Formula & System & Method & Remark & Diffusion cross-section Q⁽¹⁾ at E = 100 eV [Å²] & Diffusion cross-section Q⁽¹⁾ at E = 300 eV [Å²] & Diffusion cross-section Q⁽¹⁾ at E = 1000 eV [Å²] & Diffusion cross-section Q⁽¹⁾ at E = 3000 eV [Å²] \\
\hline
isolated neutral Os–Tl atom pair & lowest electronic state found, classical scattering by the repulsive part of the potential, by centre-of-mass energy & scalar-relativistic LDA & not checked against measurements & 5.85 & 3.89 & 2.31 & 1.35 \\